At the mBEEF level, Ti substituting for Hf (site 3 of 5) in Hf5ZrC3N3 (space group P3m1) (1 in 15) (remark: doubtful: it includes the strain energy of another functional's geometry) shows a substitution energy of 0.4 eV. At the PBEsol level, substitutional C on the O site (4-fold site) in antiferrodistortive SrTiO3 (1 of 24 replaced) shows a substitution energy of 8.7 eV. At the HSE06 level, substitutional Si on the Sb site (site 7 of 8) in In3AlSb4 (space group Cm, no. 8) (1 of 16 replaced) shows a substitution energy of 1.4 eV. At the r²SCAN+D3(BJ)-ATM level, substitutional Si on the As site in AsSBr (space group P2_1/m, no. 11) (1 of 8 replaced) shows a substitution energy of -0.1 eV. At the SevenNet-l3i5+D3(BJ) (machine-learned potential) level, P substituting for O in MgHOF (space group Pnma) (1 in 8) shows a substitution energy of 6.8 eV. At the OFR2 level, substitutional Pd on the Al site (next to 8 Al and 4 Rh) in Rh2Al5 (space group P6_3/mmc, no. 194) (1 of 20 replaced) (remark: doubtful: it includes the strain energy of another functional's geometry) shows a substitution energy of 0.1 eV. At the SevenNet-l3i5 (machine-learned potential) level, substitutional Si on the C site in Y2CN2O2 (space group P6_3/mmc, no. 194) (1 of 6 replaced) shows a substitution energy of 2.1 eV. According to r2SCAN, Co substituting for Cu (site 2 of 3) in Ag3Cu3P2S8 (space group P1) (1 in 6) has a substitution energy of 0.4 eV. At the HSE06 level, substitutional S on the N site (next to 1 In, 2 Sc and 3 Y) in Y3Sc3In2N8 (space group P2/m, no. 10) (1 of 16 replaced) shows a substitution energy of 0.9 eV. At the PET-OMat-S (machine-learned potential) level, substitutional Mo on the Zr site in rock salt ZrC (1 of 16 replaced) shows a substitution energy of 1.9 eV. At the GAM level, substitutional Si on the P site (site 5 of 5) in In8P5As3 (space group P3m1, no. 156) (1 of 15 replaced) (remark: doubtful: it includes the strain energy of another functional's geometry) shows a substitution energy of 1.6 eV. According to HSE06, Fe substituting for Ag (3-fold site) in Ag5Pb2O6 (space group P-31m) (1 in 10) (remark: doubtful: it includes the strain energy of another functional's geometry) has a substitution energy of -2.6 eV. According to MACE-MPA-0 (machine-learned potential), substitutional Au on the Pt site (site 1 of 2) in Ti6Pt7Al16 (space group Fm-3m, no. 225) (1 of 7 replaced) has a substitution energy of 1.9 eV. At the r²SCAN-L level, substitutional Br on the Cl site in teepleite (Na2H4BO4Cl) (1 of 4 replaced) (remark: doubtful: it includes the strain energy of another functional's geometry) shows a substitution energy of 0.5 eV. According to PBEsol, substitutional Ag on the Ta site in TaSi2 (space group P3_112, no. 151) (1 of 9 replaced) has a substitution energy of 3.7 eV. At the LDA level, substitutional Bi on the Ge site in Rb2CdGe (space group Cmcm, no. 63) (1 of 8 replaced) (remark: doubtful: it includes the strain energy of another functional's geometry) shows a substitution energy of -0.7 eV.